| crystal | system | theory | remark | C_Q(¹⁷O) [MHz] |
|---|---|---|---|---|
| amorphous phase of In-Ga-Zn-O with 3:1:1 cation stoichiometry | O atom (bonded to 1 In, 2 Ga and 1 Zn; 3.29 Å from the defect) at interstitial H (charge +1; as a hydroxyl; nearest metals In at 2.5 Å, Ga at 2.6 Å, In at 2.7 Å, In at 2.7 Å and In at 2.8 Å) | LAK on r2SCAN geometries | such values missed their lab check; a learned potential made the glass; the sign means little, as η is near 1 | 1.55 |